Calculated properties

Q: What does DFT (PBE) give for Sc2MnS4Cl2 (I4/mmm, No. 139)?
A: The a is 7.130 Å, the c lattice constant is 10.08 Å, the mass density is 2.229 g/cm^3, the mean NN distance is 2.392 Å, the min. S–1NN distance is 2.289 Å and the largest S–ligand distance in the first coordination shell is 2.532 Å.